ThNiAl4Si2 [P4/mmm, tetragonal] by r2SCAN => Ni–Al nearest-neighbor distance 2.42 Å, Si–Si nearest-neighbor distance 2.49 Å, Th–Si nearest-neighbor distance 3.12 Å
CeGdAs [I4/mmm, tetragonal] by r2SCAN => Ce–Ce nearest-neighbor distance 2.95 Å, Gd–As nearest-neighbor distance 3.03 Å
Rb3Sr2NpO6 [C2/m, monoclinic] by r2SCAN => Np–O nearest-neighbor distance 2.17 Å, Sr–O nearest-neighbor distance 2.54 Å, Rb–O nearest-neighbor distance 2.85 Å
Sr2RhHfO6 [C2/m, monoclinic] by r2SCAN => Rh–O nearest-neighbor distance 1.98 Å, Hf–O nearest-neighbor distance 2.05 Å, Sr–O nearest-neighbor distance 2.56 Å
BaSrAu4 [P6/mmm, hexagonal] by r2SCAN => Au–Au nearest-neighbor distance 2.77 Å, Sr–Au nearest-neighbor distance 3.34 Å, Ba–Au nearest-neighbor distance 3.53 Å
Cr3Ni [Cmmm] by r2SCAN => Cr–Ni nearest-neighbor distance 2.47 Å, Cr–Cr nearest-neighbor distance 2.52 Å
Cs3NaNp3S8 [R-3m] by r2SCAN+rVV10 => Np–S nearest-neighbor distance 2.68 Å, Na–S nearest-neighbor distance 2.88 Å, Cs–S nearest-neighbor distance 3.44 Å
ZrPdSb2 [P4/nmm, tetragonal] by r2SCAN => Pd–Sb nearest-neighbor distance 2.69 Å, Sb–Sb nearest-neighbor distance 3.00 Å, Zr–Sb nearest-neighbor distance 3.10 Å
YCr6Si6 [Amm2, orthorhombic] by r2SCAN => Si–Si nearest-neighbor distance 2.39 Å, Cr–Cr nearest-neighbor distance 2.46 Å, Cr–Si nearest-neighbor distance 2.47 Å, Y–Si nearest-neighbor distance 2.84 Å
ZrNi5Zn7 [Imm2, orthorhombic] by r2SCAN => Ni–Ni nearest-neighbor distance 2.41 Å, Ni–Zn nearest-neighbor distance 2.41 Å, Zr–Zn nearest-neighbor distance 2.71 Å
Y3Pt2 [R-3, rhombohedral] by r2SCAN => Y–Pt nearest-neighbor distance 2.87 Å
Cr2VO6 [Pbcn, orthorhombic] by r2SCAN+U => V–O nearest-neighbor distance 1.76 Å, Cr–O nearest-neighbor distance 1.87 Å
CuNb2Se6 [C2/m, monoclinic] by r2SCAN+rVV10 => Cu–Se nearest-neighbor distance 2.38 Å, Nb–Se nearest-neighbor distance 2.60 Å
YTe5 [Cmcm, orthorhombic] by r2SCAN+rVV10 => Te–Te nearest-neighbor distance 2.73 Å, Y–Te nearest-neighbor distance 3.10 Å
Bi2AmO4Br [P4/mmm, tetragonal] by r2SCAN => Bi–O nearest-neighbor distance 2.24 Å, Am–O nearest-neighbor distance 2.45 Å, Bi–Br nearest-neighbor distance 3.50 Å
Y2PtAu [P21/m, monoclinic] by r2SCAN => Y–Pt nearest-neighbor distance 2.92 Å, Pt–Au nearest-neighbor distance 2.95 Å, Y–Au nearest-neighbor distance 2.95 Å